Calculated properties

Ti3AlC(001)/m-HfO2(001)/Ti3AlC(001) stack, O atom (bonded to 1 Si at 1.63 Å, 1 Hf at 2.04 Å and 1 Ti at 2.07 Å; bonded to the added Si; 2.0 Å into the monoclinic HfO2(001) from the electrode's outer plane) at Si on Hf's site (2.9 Å into the monoclinic HfO2(001) from the electrode's outer plane) in a stack
functional: PBEsol ΔSCF on r²SCAN geometries
remark: atoms' shifts narrowly missed their lab check; one small model of the interface; the stack's own moments are left out; the shift's zero is unsure by a few tenths of an eV
O 1s binding energy minus its mean over atoms 3 to 5.5 Å from the metal in monoclinic HfO2(001) without the defect: 0.30 eV
O 1s ΔBE, initial-state part (ref. mean line 3–5.5 Å from the metal in defect-free m-HfO2(001)): 0.18 eV
final-state part of the O 1s CLS vs. the mean line in pristine m-HfO2(001) at 3–5.5 Å from the metal: 0.12 eV

non-crystalline Ga-Zn oxide of metal composition Ga:Zn = 2:1, O atom (neighbours Ga at 1.83 Å (which has 4 O), Ga at 1.85 Å (4 O), Zn at 1.96 Å (4 O)), sample 8, generated by quenching, no defect introduced
functional: HSE06 ΔSCF on r²SCAN geometries
remark: not checked against measurements; a learned potential made the glass
EB(O 1s) − ⟨EB(O 1s, defect-free film)⟩: 0.13 eV

SiO2/Si0.75Ge0.25(001) stack with the Si0.75Ge0.25 coherently strained to silicon, O atom (bonded to 2 Si at 1.60 to 1.64 Å with an angle of 150°; 3.0 Å from the defect's centre; 4.2 Å into the amorphous SiO2 from the interface) at interstitial H (charge -1; 4.5 Å into the amorphous SiO2 from the interface) in a stack
functional: PBEsol ΔSCF on HSE06 geometries
remark: atoms' shifts narrowly missed their lab check; one small model of the interface; the alloy is an ordered stand-in
O 1s core-level shift (CLS) referenced to the same atom in the defect-free cell: -0.81 eV
O 1s core-level shift in the initial-state approximation, with respect to the same atom in the absence of the defect: -0.72 eV
O 1s ΔBE, final-state part (with defect minus without, same atom): -0.09 eV

non-crystalline In-Ga oxide of metal composition In:Ga = 1:5, O atom (of a hydroxyl; neighbours Ga at 1.88 Å (which has 5 O), Ga at 1.88 Å (4 O); H at 0.971 Å; 0.97 Å from the defect) at interstitial H (charge +1; as a hydroxyl; nearest metals Ga at 2.4 Å, Ga at 2.5 Å, Ga at 2.7 Å, Ga at 2.7 Å and In at 3.5 Å)
functional: r²SCAN ΔSCF
remark: a learned potential made the glass; includes a lasting rearrangement of the glass; without the cell's charged background, about 0.2 eV higher per unit of positive charge
EB(O 1s) − ⟨EB(O 1s, defect-free film)⟩: 1.98 eV

HfSiO4/Si(001) interface, O atom (bonded to 1 Si at 1.75 Å and 2 Hf at 2.09 to 2.17 Å; 1.9 Å from the defect's centre; 1.2 Å into the amorphous HfSiO4 from the interface) at an O vacancy (charge +2; 2.8 Å into the amorphous HfSiO4 from the interface) in a stack
functional: HSE06 ΔSCF
remark: atoms' shifts narrowly missed their lab check; one small model of the interface
ΔEB(O 1s) referenced to the average line position inside the a-HfSiO4 layer without the defect: 1.35 eV

amorphous InGaZnO4 with an amorphous SiO2 overlayer (model #2), O atom (bonded to 1 Zn at 1.93 Å and 2 In at 2.06 Å; 2.7 Å from the defect's centre; 2.8 Å into the amorphous InGaZnO4 from the interface) at a Ga vacancy with added H (charge -2; 1.1 Å into the amorphous InGaZnO4 from the interface) in a stack
functional: HSE06 ΔSCF
remark: atoms' shifts narrowly missed their lab check; one small model of the interface; includes a wider rearrangement of the stack; atoms move off their sites
O 1s core-level shift (CLS) referenced to the same atom in the defect-free cell: -0.67 eV

hydroxylated hexagonal La2O3(0001), with 10.0 OH per nm², surface O atom (bonded to H and La, and to Hf of the adsorbate; donating an H bond to O; 0.2 Å above the adsorbate-free surface's top heavy atom) beside the adsorbed product of the step O-Hf(C5H5)(NMe2)2* + H2O → O-Hf(C5H5)(NMe2)(OH)* + HNMe2 (earlier: HfCp(NMe2)3 binds at O-H and loses NMe2 as HNMe2), coverage 0.83 per nm²
functional: HSE06 ΔSCF on r²SCAN+rVV10 geometries
remark: its lab check passed, but had no case like this; one of several forms of this termination; the surface is metastable, as it has a lower form; the substrate's O line converged slowly; the product may have lower forms; a little less sure, as it converged slowly
binding energy offset of the oxygen 1s photoemission peak from the substrate's own peak: 2.42 eV

monoclinic HfO2 in P21/c, Cd on Hf's site, charge 0, atom: O with 1 O at 1.49 Å and 3 Hf at 2.21 to 2.27 Å, 4.5 Å from the defect
functional: HSE06 ΔSCF on r²SCAN geometries
remark: such values missed their lab check
O 1s BE shift referenced to the same crystallographic site in the pristine host: 3.21 eV
O 1s core-level shift with respect to the site-averaged pristine bulk value: 2.95 eV

amorphous Al2O3 on amorphous InGa3Zn2O8, O atom (bonded to 1 H at 0.97 Å, 1 Ga at 1.95 Å and 2 Zn at 2.02 to 2.10 Å; bonded to the added H; 2.4 Å into the amorphous InGa3Zn2O8 from the interface) at W on Ga's site with added H (charge +4; 2.5 Å into the amorphous InGa3Zn2O8 from the interface) in a stack
functional: r²SCAN ΔSCF on HSE06 geometries
remark: atoms' shifts narrowly missed their lab check; one small model of the interface; includes a wider rearrangement of the stack; an unsure alignment; a lower structure may be missing
O 1s core-level shift (CLS) referenced to the same atom in the defect-free cell: 3.17 eV

bare Si0.5Ge0.5(100), with buckled dimers (p(2×2)), O atom (bonded to H and C) of intact adsorbed HCOOH, coverage 0.82 per nm²
functional: r²SCAN ΔSCF on r²SCAN+rVV10 geometries
remark: not checked against measurements; one random arrangement of the alloy; less sure, as electrons probably drifted into a level that the hole pulls down
XPS chemical shift of O 1s vs. O bonded to H and C in the free HCOOH molecule: -1.87 eV
final-state (core-hole screening) contribution to ΔEB(O 1s), ref. O bonded to H and C in gaseous HCOOH: -3.43 eV

amorphous In-Ga oxide (In:Ga = 2:1), O atom (neighbours Ga at 1.96 Å (which has 5 O), In at 2.11 Å (5 O), In at 2.19 Å (5 O); 2.8 Å from the defect) at an O vacancy holding one H (charge +1; as H on metal; the missing O was bonded to 2 In and 1 Ga; nearest metals Ga at 1.9 Å, In at 2.1 Å, In at 2.4 Å, Ga at 3.0 Å and In at 3.1 Å)
functional: LAK ΔSCF on r²SCAN geometries
remark: not checked against measurements; a learned potential made the glass; without the cell's charged background, about 0.2 eV higher per unit of positive charge
EB(O 1s) − ⟨EB(O 1s, defect-free film)⟩: -0.30 eV

non-crystalline In-Zn oxide of metal composition In:Zn = 1:1, O atom (neighbours Zn at 1.89 Å (which has 3 O), Zn at 1.99 Å (4 O), Zn at 2.10 Å (6 O), In at 2.19 Å (6 O); 2.65 Å from the defect) at an O vacancy (charge 0; the missing O was bonded to 1 In and 3 Zn; nearest metals In at 1.9 Å, Zn at 2.0 Å, Zn at 2.3 Å, Zn at 2.4 Å and In at 2.9 Å)
functional: LAK ΔSCF on r²SCAN geometries
remark: not checked against measurements; a learned potential made the glass; it may ionize in a larger cell
EB(O 1s) − ⟨EB(O 1s, defect-free film)⟩: 0.05 eV

HfO2/Ge(001) interface, O atom (bonded to 1 Ge at 1.73 Å and 1 Hf at 2.00 Å with an angle of 171°; 3.7 Å from the defect's centre; 0.8 Å into the amorphous HfO2 from the interface) at a Ge dangling bond (backed by three Ge) (charge -1; 0.2 Å into the Ge from the interface) in a stack
functional: r²SCAN ΔSCF on HSE06 geometries
remark: atoms' shifts narrowly missed their lab check; one small model of the interface
O 1s core-level shift (CLS) referenced to the same atom in the defect-free cell: -0.32 eV

interface model of monoclinic HfO2(001) on a-SiO2, O atom (bonded to 2 Si at 1.61 to 1.62 Å with an angle of 129°; 4.8 Å from the defect's centre; 6.1 Å into the amorphous SiO2 from the other interface) at interstitial H (charge -1; 5.2 Å into the amorphous SiO2 from the interface) in a stack
functional: HSE06 ΔSCF
remark: atoms' shifts narrowly missed their lab check; one small model of the interface; includes this model's interface dipole
O 1s core-level shift (CLS) referenced to the mean binding energy within the m-HfO2 in the absence of the defect: 1.08 eV

bare Cu(110) slab, O atom (in ClMoO2; bonded to Mo, and to 2 Cu of the surface) of the adsorbed product of the step MoO2Cl2 → MoO2Cl* + Cl*, at a coverage of 0.93/nm²
functional: RPBE ΔSCF on r²SCAN+rVV10 geometries
remark: not checked against measurements; not fully relaxed in its magnetic state; the product may have lower forms
O 1s binding energy shift relative to O bonded to Mo in gas-phase MoO2Cl2 (work function of the adsorbate-free surface added): -3.66 eV

SiO2-covered 4H-SiC(11-20), O atom (bonded to 2 Si at 1.56 to 1.65 Å with an angle of 172°; 4.4 Å from the defect's centre; 4.6 Å into the amorphous SiO2 from the interface) at an O vacancy (charge -2; 2.0 Å into the amorphous SiO2 from the interface) in a stack
functional: r²SCAN ΔSCF on HSE06 geometries
remark: atoms' shifts narrowly missed their lab check; one small model of the interface; its carriers may lie in a trap of the stack's own; the defect has rebonded away from its first site; not converged with the cell's size
ΔEB(O 1s) referenced to the average line position inside the a-SiO2 layer without the defect: -2.01 eV